Computed values

## BCu₂GaS₄ in I4̄, tetragonal, uniaxially strained by +4.5% along [100], zero transverse strain
HSE06 results
avg. NN distance rNN: 2.104 Å
shortest bond length from Ga to its first coordination sphere: 2.311 Å
longest center-to-vertex distance in the Ga coordination polyhedron: 2.317 Å

## AgBaIrNi in R3m, rhombohedral
PBEsol results
formation energy per atom: 0.1 eV atom⁻¹

## anatase O₂Ti, +0.8% biaxial strain parallel to (001)
PET-OMat-S (machine-learned potential) results
elastic strain energy: 1.364 meV/atom
average in-plane stress (tensile positive): 2.325 GPa

## Pt₄V in I4/m, tetragonal
SevenNet-l3i5 (machine-learned potential) results
mean atomic volume: 15 Å^3/atom